When SrHfTeO6 (P312) (on the lattice of SrPtTeO6) is calculated with SevenNet-l3i5 (machine-learned potential), the bulk elastic modulus is 100 GPa.

When Ti3Si (Fm-3m) is calculated with HSE06, the bulk elastic modulus is 140 GPa.

When AlPd6Te (P4/mmm) is calculated with PBEsol, the bulk elastic modulus is 175 GPa.

We ran HSE06+D3(BJ) on C₄Cl₃CoO₄Pb (R3) and found that its bulk elastic modulus is 8 GPa.

We ran PET-OMAD-S (machine-learned potential) on Ga₄NP₂As (Pm) and found that its bulk elastic modulus is 87 GPa.

We ran PET-OMat-S (machine-learned potential) on TaNbW₄Mo₂ (P4̄m2) and found that its bulk elastic modulus is 258 GPa.

We ran r²SCAN on MgPb₃Sn₂Te₆ (P3m1) and found that its bulk elastic modulus is 44 GPa.

When PdNiCuSn (Pmmm) is calculated with HSE06, the bulk elastic modulus is 152 GPa.

When Mn₂RuZnC (P4/mmm) is calculated with PET-OMat-S (machine-learned potential) (remark: not the ground state), the bulk elastic modulus is 122 GPa.

We ran PET-OMAD-S (machine-learned potential) on Cd₄SnSTe₄ (R3̄m) and found that its bulk elastic modulus is 55 GPa.

We ran HSE06 on V₅Mo (P3̄m1) (remark: doubtful: it relaxed to a cell whose proportions differ from the given one's by over 8%) and found that its bulk elastic modulus is 216 GPa.

When Pt₃Cu₅ (P4mm) is calculated with EAM (force field), the bulk elastic modulus is 157 GPa.